First-principles data

formula, space group, system, theory, remark, surface energy [J/m2]
VNi2Zn, P4/mmm, "(110) surface, 3.6 Å film", HISS, doubtful: it includes the strain energy of another functional's geometry, 2.3
AuSn3Sb, No. 14, "(001) face, 5.9 Å film", r2SCAN, -, 0.4
Sc2Pd3Sn2, No. 160, "(11-20) face, 9.1 Å film", PET-OMat-S (machine-learned potential), -, 1.1
Rb2SrSnTe4, No. 121, "(001) face, 8.0 Å film", PBEsol+D3(BJ), doubtful: it includes the strain energy of another functional's geometry, 0.7